Computed values

Within r2SCAN meta-GGA, Ga6NiMg2 (C2/m) is found to have an interband ε2 (3 eV) of 18 and an interband ε2 (5 eV) of 4.7.
Within r2SCAN+rVV10, BiY3Sb2 (Immm) is found to have an interband ε2 (3 eV) of 11 and an interband ε2 (5 eV) of 9.7.
Within r2SCAN meta-GGA, SnPd2Mg3 (P4/mmm) is found to have an interband ε2 (0.5 eV) of 44, an interband ε2 (0.75 eV) of 43, an interband ε2 (1 eV) of 48, an interband ε2 (1.25 eV) of 37, an interband ε2 (1.5 eV) of 26 and an interband ε2 (2 eV) of 14.
Ti2Ta4W3 (P-3m1) was studied in r2SCAN meta-GGA, where its interband ε2 (0.5 eV) equals 145, its interband ε2 (0.75 eV) equals 87, its interband ε2 (1 eV) equals 35, its interband ε2 (1.25 eV) equals 17, its interband ε2 (1.5 eV) equals 12 and its interband ε2 (2 eV) equals 15.
AlCuAu2 (I-4m2) was studied in r2SCAN meta-GGA, where its interband ε2 (0.5 eV) equals 43, its interband ε2 (0.75 eV) equals 44, its interband ε2 (1 eV) equals 20, its interband ε2 (1.25 eV) equals 29, its interband ε2 (1.5 eV) equals 33 and its interband ε2 (2 eV) equals 18.
Within r2SCAN meta-GGA, Rh4Fe3Sc (P4/mmm) is found to have an interband ε2 (0.5 eV) of 34, an interband ε2 (0.75 eV) of 25, an interband ε2 (1 eV) of 27, an interband ε2 (1.25 eV) of 25, an interband ε2 (1.5 eV) of 27 and an interband ε2 (2 eV) of 34.
Within r2SCAN+rVV10, Sn2Sr3N2 (P2_1/m) is found to have an interband ε2 (3 eV) of 7.3 and an interband ε2 (5 eV) of 6.0.
AlNi4La (P-6m2) was studied in r2SCAN meta-GGA, where its interband ε2 (0.5 eV) equals 72, its interband ε2 (0.75 eV) equals 64, its interband ε2 (1 eV) equals 45, its interband ε2 (1.25 eV) equals 32, its interband ε2 (1.5 eV) equals 31 and its interband ε2 (2 eV) equals 20.
Al3Ni2La2 (C2/m) was studied in r2SCAN meta-GGA, where its interband ε2 (0.5 eV) equals 77, its interband ε2 (0.75 eV) equals 52, its interband ε2 (1 eV) equals 37, its interband ε2 (1.25 eV) equals 26, its interband ε2 (1.5 eV) equals 20 and its interband ε2 (2 eV) equals 20.
Within r2SCAN meta-GGA, GaCu4P10 (R3m) is found to have an interband ε2 (3 eV) of 12 and an interband ε2 (5 eV) of 13.
PdCu6 (R-3m) was studied in r2SCAN meta-GGA, where its interband ε2 (3 eV) equals 7.1 and its interband ε2 (5 eV) equals 5.2.
Within r2SCAN meta-GGA, CuInS2 (P3m1) is found to have an interband ε2 (3 eV) of 5.5 and an interband ε2 (5 eV) of 7.5.